We ran ωB97M-V//ωB97X-D3(BJ) on gaseous HfHF (name: fluorohydridohafnium) and found that its Hf 5d character of the added electron's orbital in the geometry-optimised anion is 90 %, its Hf 6s character of the added electron's orbital in the geometry-optimised anion is 4 %, its fraction of the relaxed anion's excess-electron orbital outside the occupied free-atom shells is 6 % and its RMS radius of the excess-electron orbital in the relaxed anion is 1.6 Å.
When gaseous HfCl3(OAc) (name: (acetato)trichlorohafnium) is calculated with ωB97M-V//ωB97X-D3(BJ), the Hf 5d character of the added electron's orbital in the geometry-optimised anion is 69 %, the Hf 6s character of the added electron's orbital in the geometry-optimised anion is 21 %, the fraction of the relaxed anion's excess-electron orbital outside the occupied free-atom shells is 8 % and the RMS radius of the excess-electron orbital in the relaxed anion is 1.6 Å.